{"formula": "amorphous InGaZnO4 of low density (5.53 g/cm³)", "case": "O atom (of a hydroxyl; neighbours Ga at 2.12 Å (which has 5 O), In at 2.23 Å (6 O), In at 2.27 Å (5 O); H at 0.964 Å; 0.96 Å from the defect) at interstitial H (charge +1; as a hydroxyl; nearest metals In at 2.6 Å, Ga at 2.6 Å, In at 3.0 Å, Ga at 3.0 Å and Zn at 3.5 Å), 1 eV broadening, energy scale calibrated to ZnO's measured peak", "xc": "LAK with a full core hole on r²SCAN geometries", "remark": "such values missed their lab check; a learned potential made the glass; includes a lasting rearrangement of the glass", "onset of the O K-edge absorption (where the cross-section reaches 0.25 Mb) [eV]": 532.98, "centroid of the O K-edge absorption (over 528 to 548 eV) [eV]": 539.38, "peak energy of the O K-edge absorption (1st of 3 peaks) [eV]": 534.8, "peak energy of the O K-edge absorption (2nd of 3 peaks) [eV]": 541.1, "peak energy of the O K-edge absorption (3rd of 3 peaks) [eV]": 544.7}